At the PBE+SOC level, an isolated sheet of W<sub>2</sub>Se<sub>3</sub>Te shows a calculated min. direct gap of 1.185 eV.